Task: estimate the r²SCAN with spin–orbit coupling result for Sb2Se3 [Fdd2, #43] (remark: The undoped crystal's own electrons and holes change the coefficient by 10 μV/K or more up to 10¹⁸ per cm³ at 300 K, up to 10¹⁹ at 600 K and up to 10²⁰ at 900 K, and the second set's often at heavier doping and lower temperature too. Those values, of which some even have their sign reversed, hang on the gap, and on giving electrons and holes the same relaxation time. r2SCAN usually makes a gap too narrow. HSE06 gives these bands a gap of 0.39 eV).
Answer: intrinsic Seebeck coefficient at 300 K with DOS scattering -159 μV K⁻¹, intrinsic Seebeck coefficient at 600 K with DOS scattering -93 μV K⁻¹ and intrinsic Seebeck coefficient at 900 K with DOS scattering -70 μV K⁻¹

Q: What does r²SCAN with spin–orbit coupling give for LuAgSi [P-62m, #189] (remark: The undoped crystal's own electrons and holes change the coefficient by 10 μV/K or more up to 10²¹ per cm³ at 300 K, up to 10²¹ at 600 K and up to 10²¹ at 900 K, and the second set's often at heavier doping and lower temperature too. Those values, of which some even have their sign reversed, hang on the overlap, and on giving electrons and holes the same relaxation time. r2SCAN can close a real gap. HSE06 gives these bands no gap)?
A: The intrinsic Seebeck coefficient at 300 K with DOS scattering is -18 μV K⁻¹, the intrinsic Seebeck coefficient at 600 K with DOS scattering is -25 μV K⁻¹ and the intrinsic Seebeck coefficient at 900 K with DOS scattering is -23 μV K⁻¹.

Q: What does r²SCAN with spin–orbit coupling give for AgP3S6 [P2/c]?
A: The intrinsic Seebeck coefficient at 900 K with DOS scattering is -208 μV K⁻¹.

Q: What does r²SCAN with spin–orbit coupling give for SrZrSe3 [Pnma] (remark: The undoped crystal's own electrons and holes change the coefficient by 10 μV/K or more up to 10¹⁸ per cm³ at 600 K and up to 10¹⁹ at 900 K, and the second set's often at heavier doping and lower temperature too. Those values hang on the gap, and on giving electrons and holes the same relaxation time. r2SCAN usually makes a gap too narrow. HSE06 gives these bands a gap of 0.69 eV)?
A: The intrinsic Seebeck coefficient at 300 K with DOS scattering is 280 μV K⁻¹, the intrinsic Seebeck coefficient at 600 K with DOS scattering is 124 μV K⁻¹ and the intrinsic Seebeck coefficient at 900 K with DOS scattering is 64 μV K⁻¹.